When InB5Al2N8 in No. 119 is calculated with PET-OMat-S (machine-learned potential), the modulus of rigidity (Hill average) is 130.2 GPa, the Hill Young's modulus EH is 331.2 GPa, the C11 is 412.5 GPa, the C12 is 134.1 GPa, the C13 is 155.3 GPa and the C33 is 471.3 GPa.